Computed values

Calculations on ZrSc3 in Imm2, #44 with r²SCAN yield a bulk modulus B of 65 GPa.
With r²SCAN, we obtain for Co2LaGeP in I4mm, #107 a bulk modulus B of 112 GPa.
Calculations on Sn4SrSe8 in R-3m, #166 with r2SCAN+rVV10 yield a bulk modulus B of 27 GPa.
Calculations on TaCoB3 in Cmcm with r²SCAN yield a bulk modulus B of 314 GPa.
With r²SCAN, we obtain for ZnNaP in P4/nmm, #129 a bulk modulus B of 49 GPa.
Calculations on Sn2MgSc in P4/mmm, #123 with r²SCAN yield a bulk modulus B of 64 GPa.
With r²SCAN, we obtain for La2Pd5Pt5 in Pmmm a bulk modulus B of 169 GPa.
Calculations on Al3PdBa in Cmcm, #63 with r²SCAN yield a bulk modulus B of 65 GPa.
Calculations on Sc6AsSe3S2 in C2/m, #12 with r²SCAN yield a bulk modulus B of 92 GPa.
With r2SCAN+U, we obtain for Mn2YBaO5 in P4/nmm, #129 a bulk modulus B of 135 GPa.
With r²SCAN, we obtain for SnAg2Se2 in R-3m, #166 a bulk modulus B of 61 GPa.
With r²SCAN, we obtain for SnAgGeS4 in Imma, #74 a bulk modulus B of 67 GPa.
Calculations on Co8La3SrP8 in P4/mmm, #123 with r²SCAN yield a bulk modulus B of 112 GPa.
With r²SCAN, we obtain for Cu2Ir3La in P6/mmm, #191 a bulk modulus B of 193 GPa.
With r²SCAN, we obtain for Nb2O5 (diniobium pentoxide) in P212121, #19 a bulk modulus B of 56 GPa.
With r²SCAN, we obtain for In4AgNi in P4/mmm, #123 a bulk modulus B of 73 GPa.
Calculations on SrAlO4B in Pccn, #56 with r²SCAN yield a bulk modulus B of 67 GPa.
With r²SCAN, we obtain for Zr6OS in R-3, #148 a bulk modulus B of 122 GPa.
With r²SCAN, we obtain for Pd3La4Si in Pmm2, #25 a bulk modulus B of 67 GPa.
Calculations on MoSi in Pnma, #62 with r²SCAN yield a bulk modulus B of 231 GPa.
Calculations on MnNi3Cu4 in C2/m with r²SCAN yield a bulk modulus B of 174 GPa.
Calculations on Ni6WTa in Pmm2, #25 with r²SCAN yield a bulk modulus B of 258 GPa.
With r²SCAN, we obtain for GaCuNiSc in F-43m, #216 a bulk modulus B of 131 GPa.
With r²SCAN, we obtain for Mg2Ni3Al9 in C2/c a bulk modulus B of 108 GPa.